crystal, space group, system, method, remark, result
fluorinated α-Al2O3(0001) with 15.3 F/nm², -, "reaction AlI2* + F* → Al vacancy + AlFI2(g) at a top Al atom (originally bonded to 3 O and 3 F), lateral cell area of 1.37 nm²", HSE06-D3(BJ)//r²SCAN+rVV10, not checked against measurements, E_des of the etch product 1.69 eV
model 2 of the a-SiO2/a-InGaZnO4 interface with a nearby oxygen vacancy, -, "interface 2, depth 4.4 Å into a-SiO2, 2 silicon neighbors", r²SCAN, one site in one model; shallow levels aren't counted, preferred charge state for a Fermi level at the valence band top of amorphous InGaZnO4 2 e; thermodynamically stable charge state for EF at the a-InGaZnO4 CBM 0.00 e
clean Si(001)-2×1 with a single C atom at the nearest non-bonded equivalent surface site, -, "reaction SiH3CH3(g) → SiH2CH3* + H* (dissociative adsorption) at the two atoms of one dimer (bare Si and bare Si), 2.36 nm² slab cell", r²SCAN+rVV10, not checked against measurements, reactant adsorption energy (negative if bound) -0.58 eV; energy of the product relative to the separated reactants -2.37 eV
interstitial H in a non-crystalline In-Ga-Zn mixed oxide (In:Ga:Zn = 4:1:1 by moles of metal), -, "structure 7, 174 atoms per cell, EF = EC, μ = ½E(H2)", HISS, a learned potential made the glass; not checked against measurements; corrected for the glass's own relaxation, "site-minimum formation energy, charge +1 -0.94 eV"
orthorhombic TiSi, #62, "unsupported nanowire of diameter 0.76 nm with its axis along [100], made, 20-atom Ti10Si10 repeat unit", r²SCAN, "magnetic here, unlike the bulk, perhaps spuriously", average bond length change upon relaxation from the ideal cut -0.7 %; maximum transverse internuclear separation d_max in the wire 6.2 Å
tetragonal (P42/nmc) ZrO2 with N on 3.12% of the anion sites and compensating vacancies on 1.56% of the O sites, -, "clamped to the polar phase's (001) plane at 0% biaxial strain, in its own lowest orientation, Zr32O61N2 cell", r²SCAN+rVV10, this method missed its lab check, "one third of the trace of the static dielectric tensor at fixed strain 46.4; static permittivity normal to the film at fixed strain, with its fourfold axis in the film's plane 59.4; lowest principal static κ at fixed strain 19.4; intermediate principal clamped static permittivity ε^S 55.1; largest principal static dielectric constant at fixed strain 64.7"
cluster of 5 Sb atoms on Mo(110), -, unreacted with the surface, RPBE, "the same calculation in r2SCAN+rVV10 missed its lab check; a much lower form may have been missed; a larger cell may hold a lower, longer shape", energy of the heaped or upright form less the flat-lying form 4.67 eV
a-InGaZnO (In:Ga:Zn = 10:1:1), -, "In atom (bonded to 5 O; 2.86 Å from the defect) at an O vacancy (charge +2; the missing O was bonded to 3 In; nearest metals In at 2.4 Å, In at 2.6 Å, In at 2.9 Å, In at 2.9 Å and Zn at 3.2 Å)", HSE06 on r²SCAN geometries, "such values missed their lab check, which had only other elements; a learned potential made the glass", C_Q (e²qQ/h) of ¹¹⁵In 136 MHz
Ru(CH2CHCHCH2)(CO)(a) → Ru(CO)(a) + CH2CHCHCH2(a) on the ruthenium (0001) surface, -, -, rev-vdW-DF2, -, "r(Ru···C) of the scissile bond in the transition structure 3.20 Å; transition-state imaginary-mode wavenumber with immobile slab atoms, sign dropped 36 cm-1; net QTAIM charge on the adsorbate in the transition state -0.56 e; ZPE correction to the forward barrier -0.04 eV"
Σ77 (8-23)[11-2] symmetric tilt grain boundary in diamond-cubic Si, -, -, r²SCAN, -, shortest Si–Si interatomic distance 2.28 Å
single gas-phase pair of neutral Ni and Hf atoms, -, "most stable electronic state found, E = 0 for the dissociated atoms", scalar-relativistic CCSD(T), "not checked against measurements; lacks spin-orbit coupling, which matters here; less sure, as one determinant describes the pair poorly", interatomic potential energy U(r) at r = 1.5 Å 7.054 eV; interatomic potential energy U(r) at r = 2 Å -2.614 eV
gas-phase ion-pair formation e⁻ + ZnMe(OH) → Zn(OH)⁻ + CH3⁺ + e⁻, -, -, PBE0-D3(BJ)//ωB97X-D3(BJ), not checked against measurements, thermochemical threshold at 0 K 11.66 eV
fcc Cu Σ13 (431)[-111] symmetric tilt GB with O at the boundary, -, solute coverage of 1.02 nm⁻², r²SCAN, this method missed its lab check, "minimum segregation energy over all sites, relative to the most stable bulk Cu site (negative if bound) -1.21 eV"
gaseous MoHCl2, -, name: dichlorohydridomolybdenum, CCSD(T)//ωB97X-D3(BJ), not checked against measurements, vertical IE 8.92 eV; IE_ad 8.73 eV; E(neutral) − E(anion) with both at the neutral equilibrium geometry 1.82 eV; electron affinity E(optimized neutral) − E(optimized anion) 2.49 eV; vertical photodetachment energy of the anion 2.89 eV
gaseous SMe⁺, -, "triplet, cation of: methanethiyl radical", r²SCAN-D4//ωB97X-D3(BJ), "the singlet is spin-contaminated, so the true gap is probably about twice this", Eel(S = 0) − Eel(S = 1) 0.35 eV
rutile TiO2 with 1 Al for Ti and 1 V for Ti in 16 formula units, -, "lowest arrangement found, stress-free, space group Cm, the ideal rutile cell's axes a ≤ b", DFT-LDA, the same calculation in PBEsol on the r2SCAN+rVV10 structure missed its lab check, electronic dielectric constant along a 7.16; high-frequency dielectric constant along b 7.16; c-axis electronic dielectric constant 8.39
HCOO(a) → HCO(a) + O(a) on the Co(0001) facet, -, -, r²SCAN+rVV10//rev-vdW-DF2, the same calculation in rev-vdW-DF2 missed its lab check, activation energy (Ea) relative to the adsorbed reactant state 0.85 eV
"one Na atom on a defect-free, freestanding hexagonal SiO2 bilayer", -, at its adsorption site, r²SCAN+rVV10, -, atoms-in-molecules (AIM) charge on Na 0.73 e; m_Hirshfeld(Na) 0.23 Bohr magnetons; M_tot 1 Bohr magnetons; shortest sodium–oxygen distance 2.73 Å; shortest sodium–silicon distance 3.38 Å
gaseous CF3, -, name: trifluoromethyl radical, r²SCAN-D4//ωB97X-D3(BJ), -, IE_ad 9.12 eV
the reaction AlClI* → AlCl* + I* on Al/Ir-terminated IrAl(110), -, -, harmonic transition-state theory on rev-vdW-DF2, this method missed its lab check on barriers; DFT didn't follow the whole path, "log₁₀ of the forward rate constant kf (s⁻¹) at 200 °C 10.5; log₁₀ of the forward rate constant kf (s⁻¹) at 300 °C 10.8; log₁₀ of the forward rate constant kf (s⁻¹) at 400 °C 11.0; log10 of the reverse rate constant in s⁻¹ at 300 °C, per site at unit coverages 6.5"
a free-standing (101) film of 8 cation layers cut from polar orthorhombic (Pca21) Hf0.5Zr0.5O2, -, "polar axis c, Hf and Zr in alternate planes, with 1 × (OH⁻ added on the positive face and H⁺ added on the negative face) per 37 Å² cell", r²SCAN+rVV10, not checked against measurements; sensitive to the arrangement of H; the k-mesh can miss a band edge, "χ (bulk CBM, P⁺ surface) 1.78 eV; electron affinity from the bulk CBM at the negative polar surface 1.63 eV"
"(La, Ga)-codoped Hf0.5Zr0.5O2 in the antipolar Pbca structure (6.25% and 6.25% cation substitution, respectively, with compensating vacancies at 3.12% of O sites)", -, "stress-free, Hf14Zr14La2Ga2O62 SQS supercell, one configuration", DFT-LDA, not checked against measurements, calculated band-gap energy (counting any defect levels) 3.69 eV
gas-phase dissociative electron attachment e⁻ + SiHMe → SiH + CH3⁻, -, -, ωB97M-V//ωB97X-D3(BJ), not checked against measurements, thermochemical threshold at 0 K 3.14 eV
gas-phase dissociative ionization e⁻ + Al(vinyl)Cl2 → Al(vinyl)Cl + Cl⁺ + 2 e⁻, -, -, CCSD(T)//ωB97X-D3(BJ), not checked against measurements, thermochemical threshold at 0 K 18.04 eV
the reaction OH* → H* + O* on Al/Rh-terminated RhAl(110), -, -, RPBE//rev-vdW-DF2, -, activation energy (Ea) relative to the adsorbed reactant state 0.87 eV
low-density a-InGaZnO4 model with ρ = 5.24 g·cm⁻³, -, "In atom (bonded to 5 O; 3.61 Å from the defect) at interstitial H (charge -1; as a hydroxyl; nearest metals Zn at 2.5 Å, In at 2.5 Å, In at 2.6 Å, Zn at 2.6 Å and In at 3.6 Å)", r²SCAN, "such values missed their lab check, which had only other elements; a learned potential made the glass; metals trap two of the electrons, and in HSE06 such forms are almost never as stable as charge +1; includes a lasting rearrangement of the glass", C_Q (e²qQ/h) of ¹¹⁵In -370 MHz; electric field gradient asymmetry parameter 0.37
intralayer interstitial C in free-standing monolayer WS2 (2H phase), -, -, r²SCAN+rVV10, a further charge may be stable, preferred charge state when the Fermi level lies at the middle of the band gap 0.00 e
zinc-blende InP, -, point defect Cl_P, r²SCAN+rVV10 with HSE06 band edges, -, E(0/2+) - E_VBM 1.24 eV; E_CBM - E(0/2+) 0.18 eV
tetragonal TiAl3, #139, point defect V_Al^0, optB86b-vdW on r²SCAN geometries, not checked against measurements, E_form vs. elemental bulk Al 2.44 eV
Σ19 (32-50) twin boundary in WC-type TaN, -, -, r²SCAN, a lower structure may exist, shortest N–N interatomic distance 2.65 Å; minimum interatomic distance between N and Ta 2.10 Å; shortest Ta–Ta interatomic distance 2.73 Å
"H-covered GaN(0001), with one Si atom in the nearest like top site that isn't bonded to the site", -, "reaction H* + H* → H2(g) (recombinative desorption) at two neighbouring top atoms (Ga-H and Ga-H), θ_H = 0.75 ML, cell area 1.05 nm²", r²SCAN+rVV10, not checked against measurements; its electronic state is in doubt, reaction energy ΔEr to the isolated products 2.24 eV; energy cost of desorbing the gaseous product from the surface 0.17 eV
MoF_ads + H_ads -> Mo_ads + HF_ads on t-MoSi2(112) (Si-terminated), -, -, harmonic transition-state theory on r²SCAN+rVV10//rev-vdW-DF2, "the same calculation in rev-vdW-DF2 missed its lab check on barriers; the saddle is only one stage's, and another may be higher; DFT didn't follow the whole path", "log10 of the forward rate constant in s⁻¹ at 200 °C, per site at unit coverages -10.2; log10 of the forward rate constant in s⁻¹ at 300 °C, per site at unit coverages -6.0; log10 of the forward rate constant in s⁻¹ at 400 °C, per site at unit coverages -3.1; log10 of the reverse rate constant in s⁻¹ at 300 °C, per site at unit coverages 12.6"